At the r2SCAN+rVV10 level, Ca1 Na2 O4 (No. 12) shows a magnetization M of 0.0 μB/atom.
At the r2SCAN level, Ac1 C2 Cs1 O6 (No. 166) shows a magnetization M of 0.0 μB/atom.
According to r2SCAN+rVV10, Bi2 Li3 Y1 (No. 164) has a magnetization M of 0.0 μB/atom.
According to r2SCAN, I1 K1 O3 (No. 114) has a magnetization M of 0.0 μB/atom.
According to LDA, In2Pb4Sn (R-3m) has a magnetization M of 0.0 μB/atom.
According to r2SCAN, Al1 K1 Si1 (No. 109) has a magnetization M of 0.0 μB/atom.
At the r2SCAN+rVV10 level, NH3OF4 (R3) shows a magnetization M of 0.0 μB/atom.
At the PBEsol level, As7 Re3 (No. 229) shows a magnetization M of 0.0 μB/atom.
According to r2SCAN, Al2 B1 O12 P3 (No. 1) has a magnetization M of 0.0 μB/atom.
At the r2SCAN level, Cl1 F6 P1 Sr1 (No. 129) shows a magnetization M of 0.0 μB/atom.
According to r2SCAN, Mo2B3 (P63/mmc) has a magnetization M of 0.0 μB/atom.
According to r2SCAN, RbB2F7 (Cm) has a magnetization M of 0.0 μB/atom.